Calculated properties

Crystal; Symmetry; System; Functional; Remark; Result; experiment
orthorhombic silicon diselenide; No. 72; -; rev-vdW-DF2; -; calculated VBM–CBM gap 1.42 eV; SiSe2 (phase not stated): band gap = 2.4 eV
BiSbSe2Te; -; isolated sheet, 180°-twisted bilayer, Se-on-Se stacking; revPBE+D3(BJ); -; calculated VBM–CBM gap 0.81 eV; -
AgBaBi; No. 194; -; PET-OMAD-S (machine-learned potential); -; ΔE_f -0.65 eV/atom; -
CoFeMnNi; No. 47; superlattice with 2/2 periodicity; PET-OMat-S (machine-learned potential); -; "Hill-averaged shear modulus G_H 51.05 GPa; polycrystalline Young's modulus (Hill) 137.7 GPa; isotropic Poisson ratio (VRH) 0.349; polycrystalline longitudinal sound velocity 5.163 km s⁻¹; polycrystalline transverse sound velocity 2.486 km s⁻¹; Debye temperature derived from elastic moduli 368.9 K"; CoFeMnNi (Fm-3m): shear modulus = 77 GPa (polycrystal), Poisson's ratio = 0.22 (polycrystal)
B4Fe2MnNi; No. 6; superlattice with 1/1 periodicity; DFT (r2SCAN); -; "DOS within ~0.4 eV of E_F 0.409 states/eV per atom; spin polarization around the Fermi energy -23.73 %; largest single-site spin moment (m_max) 2.117 μ_B"; -
CoGeNiSi; No. 6; superlattice with 2/2 periodicity; SCAN; doubtful: it includes the strain energy of another functional's geometry; ΔE_f -0.36 eV/atom; -
C15 ZrV2; Fd-3m; -; SCAN; -; DOS within ~0.4 eV of E_F 1.914 states/eV per atom; -
SbScSe2Te; -; isolated sheet, bilayer, parallel stacking, Te over Se; MACE-MPA-0+D3(BJ) (machine-learned potential); -; interlayer binding energy E_b of the two sheets 0.256 J/m²; -
ordered Ba0.5Sr0.5MnO3; No. 164; superlattice with 2/2 periodicity; DFT (PBE); not the ground state; calculated VBM–CBM gap 0.29 eV; -
hexagonal GaInO3; -; -; DFT (PBEsol); -; ΔE_f -1.83 eV/atom; -
Ti2TaNbMo4; P21/m; 2 + 2 superlattice; DFT (PBE); -; "Nb–neighbour distance averaged over the 14 closest atoms 2.959 angstrom; Ta–neighbour distance averaged over the 14 closest atoms 2.958 angstrom"; -
wurtzite indium nitride; No. 186; -; DFT (PBE); doubtful: it includes the strain energy of another functional's geometry; ΔE_f 0.10 eV/atom; formation enthalpy = -4.8 kcal/mol (298 K)
Hf2LaO6Rb; No. 38; -; DFT (PBE); -; atomic volume 14.3 A^3/atom; -
Ge2MoSi2Zr; No. 38; -; r2SCAN+SOC; doubtful: it includes the strain energy of another functional's geometry; ΔE_f -0.22 eV/atom; -
CNNbZr; No. 123; superlattice with 1/1 periodicity; WC; doubtful: it includes the strain energy of another functional's geometry; ΔE_f -1.37 eV/atom; -
Mo2NbTi; No. 12; -; r2SCAN+SOC; doubtful: it includes the strain energy of another functional's geometry; ΔE_f -0.07 eV/atom; -
InAlN2; P3m1; -; PBE0@PBE; -; calculated VBM–CBM gap 2.79 eV; Al0.5In0.5N (alloy, wurtzite, P63mc): optical gap = 2.56 eV (film, sputtered on sapphire, degenerate n-type 10^20-10^21 cm-3, Burstein-Moss shifted)
indium monoselenide; -; isolated sheet; PBE+D3; -; electron affinity (EA) 4.35 eV; -
cubic strontium titanate; No. 221; -; DFT (PBEsol); doubtful; hole conductivity effective mass (directional harmonic mean) 1.125 m0; -
matlockite-type BaFI; No. 129; -; DFT (r2SCAN); -; calculated VBM–CBM gap 4.55 eV; -
ordered In0.5Ga0.5S; -; isolated sheet, bilayer, parallel stacking, S over Ga; DFT (LDA); -; calculated direct band gap 1.313 eV; -
PtS2; -; sheet, two layers, turned 180°, S over a deeper S; r2SCAN+D3(BJ)+SOC; -; calculated direct band gap 1.654 eV; -
CuFe2Ni4Pt; No. 10; superlattice with 1/1 periodicity; SevenNet-0 (machine-learned potential); -; atomic volume 11.8 A^3/atom; -
tungsten disulfide; -; isolated sheet; PBE+D3(BJ); -; electron affinity (EA) 3.76 eV; -